DFT results

Al(CH3CH(CH2)CH3)2(acac)* dissociation into Al(CH3CH(CH2)CH3)2* and acac* on Al/Rh-terminated RhAl(110) (acac: acetylacetonate) was studied in optB88-vdW//rev-vdW-DF2 (remark: this method puts whole depositions too far uphill), where its reaction energy with each species adsorbed separately equals 0.44 eV.
The reaction SiH2CH3* + H* → SiH2* + CH4(g) (elimination from an adsorbed fragment; the group's CH3 leaves with the other site's H) at two bonded surface atoms (Ge-SiH2CH3 and Ge-H) on silicon (110) passivated with hydrogen except at the sites involved (A_cell = 1.25 nm²) was studied in r2SCAN+rVV10 (remark: not checked against measurements; the path's product lies well above the lowest), where its E(separated products) − E(initial state) equals 1.79 eV, its reaction energy (to the adsorbed products, before desorption) equals 1.65 eV and its energy required to desorb the gaseous product equals 0.14 eV.
The reaction MoOCl4 → MoOCl3* + Cl* at a full inhibitor layer of acetic acid (bound by AcOH → C2H3O2* + ½ H2; 7.4 per nm²), less one molecule per cell, on bare W(110) surface (in-plane cell area 1.48 nm²) was studied in r2SCAN+rVV10 (remark: not checked against measurements; a product has no bond to the surface, and might desorb; the inhibitors move aside, over an unknown barrier), where its adsorbed-product state energy with respect to the isolated reactants equals -1.90 eV.
Within ωB97M-V//r2SCAN+rVV10, the reaction NH2* + H* → NH3(g) (recombinative desorption) at two neighbouring top atoms (Ga-NH2 and Ga-H) on GaN (0001) (otherwise H-covered, in-plane strain: −1.5%) (three out of four top-layer atoms carry H, 1.02 nm² simulation cell) (remark: not checked against measurements; the surface rearranged as it relaxed) is found to have a ΔE to the non-interacting products (reaction energy) of 3.19 eV, a reaction energy to the adsorbed products, before desorption of 1.35 eV and a ΔE_des of the gaseous product of 1.84 eV.
Within PBE0-D3(BJ) on r2SCAN+rVV10 geometries, the reaction Si-O + H2O → Si-OH + H-O of one molecule with one Si-O bond in amorphous SiO2 of ordinary density, built by bond switching (at one 1.62 Å bond picked as typical, with the attacked Si bonded to 4 O, and the leaving O to 2 Si at an angle of 157° to the bond) (remark: the same calculation in r2SCAN+rVV10 missed its lab check on reaction energies; the glass is a bond-switching model) is found to have a net reaction energy E_rxn (reference: molecule in vacuum and empty glass matrix, negative values favorable) of 0.63 eV.
Within RPBE//r2SCAN+rVV10, the reaction Ru(EtCp)2 → C14H17Ru* + H* (by C-H scission, on the surface's metal atoms; Ru(EtCp)2 = bis(ethylcyclopentadienyl)ruthenium) on clean TiN(100) (in-plane cell area 1.16 nm²) (remark: not checked against measurements) is found to have an annealed-surface reaction energy, separated reactants to adsorbed products of 1.69 eV.
Within rev-vdW-DF2, the reaction CNH2* → CNH* + H* on Al-terminated γ-TiAl(110) (remark: not checked against measurements) is found to have a reaction energy with each species adsorbed separately of -0.36 eV.
Within RPBE//rev-vdW-DF2, HCO(a) → CH(a) + O(a) on the Ru(10-11) facet (remark: not checked against measurements) is found to have a reaction energy with each species adsorbed separately of -1.30 eV.
The reaction Si-H + NH3 → Si-NH2 + H2 of one molecule with one Si-H bond in amorphous SiN:H containing 20 at.% hydrogen (modeled as Si44N62H26) (for a single 1.48 Å bond chosen for its low-energy transition state, bond lengths at the attacked atom Si–H 1.48 Å and Si–N 1.78, 1.81 and 1.82 Å, departing H bound to 1 Si) was studied in rev-vdW-DF2 on r2SCAN+rVV10 geometries (remark: the same calculation in r2SCAN+rVV10 missed its lab check on reaction energies; the glass is a bond-switching model), where its energy change on reaction (starting from the free gas and the empty glass, by-product lost to the gas phase, negative if energetically favoured) equals -0.87 eV.
H loss from cyclic CH2CH2CH2CH2CH2CH* to cyclic CH2CH2CH2CH2CHCH* and adsorbed H on Al-terminated RuAl(100) was studied in r2SCAN+rVV10//rev-vdW-DF2 (remark: not checked against measurements), where its reaction energy with each species adsorbed separately equals 0.80 eV.
Within optB88-vdW//rev-vdW-DF2, the reaction CHCH2CCCHCHC* → CHCHCCCHCHC* + H* on Ir(211) (remark: not checked against measurements) is found to have a reaction energy with each species adsorbed separately of -0.39 eV.
Within RPBE//rev-vdW-DF2, the reaction CH3CH2CH3* → CH3CH2CH2* + H* on Rh(211) (remark: not checked against measurements) is found to have a reaction energy with each species adsorbed separately of -0.05 eV.